Calculated properties

According to optB88-vdW//r²SCAN+rVV10, the reaction MoCl5 → MoCl3* + Cl* + Cl* (in which further bonds part too) on bare C54-phase TiSi₂(001) (slab cell with a surface area of 1.57 nm²) (remark: r2SCAN+rVV10 missed its lab check on barriers; other bonds change too; the slab has a lower form) has an activation barrier (from the adsorbed state) of 0.20 eV and a transition-state energy (relative to the separated reactants) of -6.80 eV.

At the transition-state theory with Eckart tunneling on ωB97M-V//ωB97X-D3(BJ) (ωB97X-V for some structures) level, the gas-phase reaction MoOCl4 + Si(OH)2(OSiH3)2 → Mo(OSi(OH)(OSiH3)2)(OH)Cl4 (second reactant: a molecular model of a geminal silanol; surface modeled: silica) (remark: not checked against measurements) shows a log10 of the rate constant in cm³ molecule⁻¹ s⁻¹ (100 °C, high-pressure limit) of -30.2, a log10 of the rate constant in cm³ molecule⁻¹ s⁻¹ (200 °C, high-pressure limit) of -27.4, a log10 of the rate constant in cm³ molecule⁻¹ s⁻¹ (300 °C, high-pressure limit) of -25.5 and a log10 of the rate constant in cm³ molecule⁻¹ s⁻¹ (400 °C, high-pressure limit) of -24.1.

At the rev-vdW-DF2 level, cyclo[C(CHCH₃)CHCHCHCH](ads) → cyclo[C(CCH₃)CHCHCHCH](ads) + H(ads) over Si-terminated CoSi₂ (111) shows a C-H distance in the transition state (breaking bond) of 1.73 Å, a magnitude of the transition state's imaginary frequency (rigid slab) of 576 cm-1, a net Bader charge on the adsorbate in the transition state of -1.39 e and a zero-point correction to the forward barrier of -0.16 eV.

At the r²SCAN level, an O atom (of a hydroxyl; neighbours Ga at 1.87 Å (which has 3 O), Zn at 2.03 Å (4 O), Zn at 2.15 Å (4 O); H at 1.020 Å; 1.02 Å from the defect) at an O vacancy holding two H (charge +2; as one H on metal and a hydroxyl; the missing O was bonded to 2 Ga and 1 Zn; nearest metals Ga at 1.8 Å, Ga at 1.9 Å, Zn at 2.3 Å, Zn at 2.7 Å and Zn at 3.6 Å) in amorphous Ga-Zn oxide (Ga:Zn = 1:2) (remark: not checked against measurements; a learned potential made the glass; without the cell's charged background, about 0.2 eV higher per unit of positive charge; with the core hole its sign may differ) shows an initial-state O 1s binding-energy shift (relative to its element's mean in the defect-free film) of 1.62 eV and an initial-state O 1s binding-energy shift (relative to the same atom without the defect) of 2.12 eV.

According to r²SCAN + T-matrix and Boltzmann transport, the point defect Ge_{B} in zinc-blende boron phosphide (1×10²⁰ cm⁻³ of defects in the +1 charge state, neglecting phonon-carrier scattering) (remark: this method missed its lab check on dopants that give free carriers) has a reduction of the lattice thermal conductivity at 300 K of 64 % and an added thermal resistivity at 300 K of 3.8 m K/kW.

At the r²SCAN+rVV10 level, the reaction C8H18O3P* + H2 → OctPO3H2 + H* at a full inhibitor layer of octylphosphonic acid (bound by OctPO3H2 + OH* → PC8H18O3* + H2O; 0.7 per nm²) on methylated amorphous SiO₂ with 2.8 Si-CH₃/nm² and 1.4 OH/nm² (model of SiOCH) (slab cell with a surface area of 1.45 nm²) (remark: one patch of a glass that a learned potential made; the slab may have a lower form) shows a length of the new H-Si bond in the product of 1.47 Å.

At the RPBE level, the Cu(111) surface at 1/4 monolayer nitrogen coverage (remark: the added element's arrangement is assumed) shows a work function of 5.65 eV.

At the r²SCAN level, gallium arsenide (GaAs) (F4̄3m) (stretched along [110], otherwise unconstrained) (remark: this method missed its lab check) shows an ideal tensile strength (first peak of the true stress) of 13.6 GPa and a ratio of the ideal strength to the Young's modulus of 0.113.

According to r²SCAN, an O atom (bonded to 2 In and 2 Zn; 3.29 Å from the defect) at interstitial H (charge -1; as H on metal; nearest metals Zn at 1.7 Å, Zn at 1.7 Å, In at 2.7 Å, In at 3.0 Å and Zn at 3.0 Å) in amorphous In-Zn mixed oxide with a molar In-to-Zn ratio of 1:5 (remark: such values missed their lab check; a learned potential made the glass; usually not the lowest form at this charge) has a quadrupole coupling C_Q of ¹⁷O of 2.31 MHz and a field-gradient asymmetry η of 0.47.

At the transition-state theory on optB88-vdW//r²SCAN+rVV10 level, the reaction [C4H12NSi]H* + Hf(NMe2)4 → [C4H12NSi]Hf(NMe2)3* + HNMe2 (Hf(NMe2)4 = tetrakis(dimethylamido)hafnium) at a full inhibitor layer of bis(dimethylamino)dimethylsilane (bound by SiMe2(NMe2)2 + 2 H* → SiC4H13N* + C2H7N; 2.0 per nm²) on W native oxide, modeled as a-WO₃ with 4.1 OH/nm² (at a gas pressure of 10 Pa, in a 1.46 nm² simulation cell) (remark: not checked against measurements; a structure isn't fully relaxed; from a constrained structure, not a true saddle; one patch of a glass that a learned potential made; other bonds change too; the reference layer relaxed to a lower form; with estimated vibrations) shows a log10 of the net rate per site in s⁻¹, ignoring competing reactions (150 °C) of -13.0, a log10 of the net rate per site in s⁻¹, ignoring competing reactions (250 °C) of -11.6 and a log10 of the net rate per site in s⁻¹, ignoring competing reactions (350 °C) of -10.7.

According to PBE0-D3(BJ)//ωB97X-D3(BJ), gaseous C4H2 (name: butadiyne) (remark: this method's mean absolute error is over its lab check's limit; the ion is at best metastable) has an adiabatic electron affinity of -0.09 eV.

At the r²SCAN level, δ-Ni₅Ga₃ (with lattice parameters ordered a < b) (remark: not checked against measurements) shows a product ρλ of resistivity and mean free path (constant mean free path, along a) of 11.1 ×10⁻¹⁶ Ω m², a product ρλ of resistivity and mean free path (constant mean free path, along b) of 16.5 ×10⁻¹⁶ Ω m², a product ρλ of resistivity and mean free path (constant mean free path, along c) of 12.5 ×10⁻¹⁶ Ω m² and a product ρλ of resistivity and mean free path (constant mean free path, averaged over directions) of 13.0 ×10⁻¹⁶ Ω m².

According to LAK on r²SCAN geometries, an O atom (bonded to 3 Ga; 3.76 Å from the defect) at an O vacancy (charge +2; the missing O was bonded to 4 Ga; nearest metals Ga at 1.9 Å, Ga at 2.1 Å, Ga at 2.2 Å, Ga at 2.4 Å and Ga at 3.6 Å) in amorphous Ga-Zn mixed oxide with a molar Ga-to-Zn ratio of 5:1 (remark: such values missed their lab check; a learned potential made the glass) has a quadrupole coupling C_Q of ¹⁷O of 5.10 MHz.

At the HSE06 on r²SCAN+rVV10 geometries level, a substrate-free HfO₂ film with a thickness of 8 cation layers, cut parallel to the (011) plane of the polar Pca21 crystal (polar direction c, 37 Å² surface cell with 2 F⁻ attached to the positive face and 2 O exchanged for F on the negative face) (remark: not checked against measurements; includes the effect of the field from its faces' net charge; it may have no barrier to the lower form; rough, as the bare film leaves this phase; only metastable) shows an energy change from the bare film (per pair of charges put on the faces, taking up HF and giving off H2O, negative if favorable) of -1.291 eV.

At the ωB97M-V//ωB97X-D3(BJ) level, the gas-phase dissociative electron attachment e⁻ + TeMeCl → TeMe + Cl⁻ (remark: not checked against measurements) shows a thermochemical threshold energy at 0 K of -0.98 eV.

At the HSE06 on r²SCAN+rVV10 geometries level, polar Pca2₁ ZrO₂ with cation-site fractions of 6.25% Al and 6.25% Ta (relaxed lattice parameters and positions (zero stress), one Zr₂₈Al₂Ta₂O₆₄ SQS, no configurational averaging) (remark: not checked against measurements) shows a calculated band gap (counting any defect levels) of 5.30 eV.

At the r²SCAN level, an O atom (bonded to 1 In, 1 Ga and 1 Zn; 3.08 Å from the defect) at an O vacancy (charge +2; the missing O was bonded to 2 In and 2 Ga; nearest metals Ga at 2.0 Å, Ga at 2.3 Å, In at 2.5 Å, In at 2.5 Å and Ga at 3.0 Å) in amorphous InGaZnO₄ generated with a cooling rate of 3 K/ps (remark: such values missed their lab check; a learned potential made the glass) shows a quadrupole coupling C_Q of ¹⁷O of 5.13 MHz and a field-gradient asymmetry η of 0.62.

According to r²SCAN+rVV10, w-Al₀.₆₇Sc₀.₃₃N:Y with Y at 8.33% of cation sites ((0001) film, equibiaxial strain -1%, one SQS realization, cell contents Al₂₈Sc₁₆Y₄N₄₈) (remark: not checked against measurements) has a lattice constant a of 3.293 Å and a lattice constant c of 5.088 Å.

At the HSE level, N on O's site in amorphous In-Ga oxide (In:Ga = 3:1) (at an O site originally bonded to Ga at 1.81 Å, Ga at 1.99 Å, In at 2.10 Å) (remark: a learned potential made the glass; not checked against measurements, and a related check on crystals missed; one site in one model; includes a lasting rearrangement of the glass) shows a reaction energy of filling the O vacancy (negative if favourable) (from ½N2, charge 0 when empty and -1 when filled, Fermi level at the conduction band minimum) of 0.68 eV and a reaction energy of filling the O vacancy (negative if favourable) (from ½N2, charge +2 when empty and -1 when filled, Fermi level at the conduction band minimum) of 1.10 eV.

At the RPBE//rev-vdW-DF2 level, the reaction ring-C6* → chain-C6* on Ni/Si-terminated NiSi(111) (chain-C6: a chain of bare carbon atoms, ring-C6: a ring of bare carbon atoms) (remark: not checked against measurements; the surface itself rearranges) shows a reaction energy (each species adsorbed separately) of 1.12 eV.

According to r²SCAN, N segregated to the Σ3 (111)[11̄0] symmetric tilt GB in body-centred cubic Mo (solute in interstitial positions, 5.82 per nm² of boundary area) has a shortest N-Mo distance of 2.09 Å, a Bader charge of the N solute of -1.52 e and an expansion normal to the boundary, relative to the clean one of 0.14 Å.

At the RPBE on rescaled rev-vdW-DF2 geometries level, F incorporated interstitially just under the mixed Al–Ir termination of IrAl(110) (areal fluorine concentration 2.0 nm⁻², lowest-energy configuration with the atom in the first 2.15 Å below the surface) (remark: the same calculation in rev-vdW-DF2 missed its lab check on pure metals; a whole plane shifted sideways, so it may depend on the slab's size) shows an absorption energy (F taken from gaseous HF minus ½ H2, negative if exothermic) of 4.30 eV.

According to HSE, scandium-doped wurtzite AlN, 50% of cation sites, column-ordered along the c direction (fully relaxed Al₂₄Sc₂₄N₄₈ supercell, single-domain) (remark: uncertain, as one strain is very soft) has a piezoelectric constant d31 of -28.3 pm/V and a piezoelectric constant d15 of -1.3 pm/V.

According to r²SCAN + Landauer transport, the CoSi/O/CoSi stack ((001)-oriented B20 leads, 7.8 O atoms/nm²) (bottom layer named first, in-plane close-packed directions parallel) (remark: this method missed its lab check on sharp joins of pure metals; an idealized interface; sensitive to the cell, as the crystal has few channels; a lower structure may exist) has a specific resistance of 97.8 fΩ m², a mean electron reflection probability of 86.5 % and a Landauer conductance per area of 0.008846 ×10¹⁵ S/m².

According to DD-RSH-CAM, the point defect Gd_{Zn} in ordered inverse spinel zinc orthostannate (P4₁22) (Wyckoff position 4c, coordinated by 4 O at an average distance of 1.99 Å) (remark: a further charge may be stable; this method missed its lab check) has a highest stable charge of 1 e and a lowest stable charge of 0.00 e.

At the scalar-relativistic PBE0 level, an isolated pair of neutral Si and Ru atoms (lowest electronic state found, spin-unrestricted) (remark: unlike r2SCAN's) shows a net number of unpaired spins (0.5 Å apart) of 0.00.

At the PBEsol ΔSCF on r²SCAN+rVV10 geometries level, a Cl atom (in AlCl2; bonded to Al, and to Ir of the surface) of reacted AlMeCl2 (split into AlCl2 (on Ir and O) and CH3 (on O)) on Ir(111) surface with a 1/4 ML (2×2) oxygen overlayer in fcc hollow sites (0.98 nm⁻² coverage) (remark: not checked against measurements; other products may be lower) shows a core-level Cl 2p3/2 binding-energy shift (relative to Cl bonded to Al in gaseous AlMeCl2, after adding the adsorbate-free surface's work function) of -1.66 eV.

According to ωB97X-D3(BJ), the protolytic elimination of HCl from SnCl₂ + HCOOH to form Sn(HCOO)Cl in the gas phase has an activation entropy at 298 K and 1 bar (from separated reactants, singlet path) of -160.0 J/(mol K) and a zero-point contribution to the activation enthalpy (from separated reactants, singlet path) of -7.3 kJ/mol.

At the r²SCAN+rVV10 level, a free-standing (100) film of 6 cation layers cut from polar orthorhombic (Pca21) Hf0.5Zr0.5O2 (polar axis c, Hf and Zr in alternate planes, with 2 × (O added as a peroxide) on each face per 26 Å² cell) (remark: not checked against measurements) shows a mean bond length of O bound to 3 cations (at the polarization's negative face) of 2.08 Å, a mean Bader charge of O bound to 3 cations (at the polarization's negative face) of -1.30 e, a mean bond length of O bound to 4 cations (at the polarization's negative face) of 2.22 Å, a mean Bader charge of O bound to 4 cations (at the polarization's negative face) of -1.36 e, a mean bond length of peroxide O bound to 1 cation (at the polarization's negative face) of 2.02 Å and a mean Bader charge of peroxide O bound to 1 cation (at the polarization's negative face) of -0.48 e.

At the ωB97X-D3(BJ) level, the gas-phase insertion SiCl4 + SiF2 → SiCl3SiClF2 shows an activation entropy at 298 K and 1 bar (from separated reactants, singlet path) of -156.7 J/(mol K) and a zero-point contribution to the activation enthalpy (from separated reactants, singlet path) of 3.2 kJ/mol.

According to CCSD(T)//ωB97X-D3(BJ), the gas-phase reaction e + CuBr → Cu⁺ + Br + 2e (remark: not checked against measurements; includes a large, rough spin-orbit shift) has a thermochemical threshold energy at 0 K of 11.02 eV.

At the harmonic transition-state theory on optB88-vdW//rev-vdW-DF2 level, the reaction Rh(acac)(CO)2* → Rh(CO)2* + acac* on Rh(211) (acac: acetylacetonate) (remark: the same calculation in rev-vdW-DF2 missed its lab check on barriers) shows a log10 of the forward rate constant in s⁻¹ (200 °C) of 8.8, a log10 of the forward rate constant in s⁻¹ (300 °C) of 9.4, a log10 of the forward rate constant in s⁻¹ (400 °C) of 9.9, a log10 of the backward rate constant in s⁻¹ (300 °C, per site at unit coverages) of 7.7 and a log10 of the reaction probability per collision from the gas (300 °C) of 0.0.